DFT results

Within r2SCAN, for the best-conducting or the mean polarisation, tetragonal Ca1 Cu2 O4 Y1 (space group I4/mmm, no. 139) is found to have a photon energy at which the interband ε_2 reaches 1 for the best-conducting or the mean polarization of 2.11 eV and an E_pl of the lowest plasmon mode (best-conducting or average polarization) of 1.87 eV.
Within DFT (r2SCAN), CaBeGe (space group I41md) is found to have an atomic volume of 19 Å3/atom.